At the r²SCAN+rVV10 level, Bi2IrVTe6 (P2_1) shows a crystallographic density Dx of 8.24 g/cm3, a ΔE vs. competing phases of 69 meV atom⁻¹ and a cohesive energy of 3.56 eV atom⁻¹. At the r2SCAN meta-GGA level, Co4Mn4Al3SiP4N16 (P-4) shows a crystallographic density Dx of 4.57 g/cm3, a ΔE vs. competing phases of 25 meV atom⁻¹, a cohesive energy of 5.02 eV atom⁻¹ and a N(EF) of 0.24 per eV per atom. According to r²SCAN+rVV10, TeS2 (Ama2) has a crystallographic density Dx of 3.58 g/cm3, a ΔE vs. competing phases of 74 meV atom⁻¹ and a cohesive energy of 2.81 eV atom⁻¹. At the r²SCAN+rVV10 level, MgAuScSiS4 (P1) shows a crystallographic density Dx of 4.35 g/cm3, a ΔE vs. competing phases of 81 meV atom⁻¹, a cohesive energy of 4.64 eV atom⁻¹ and a N(EF) of 0.14 per eV per atom.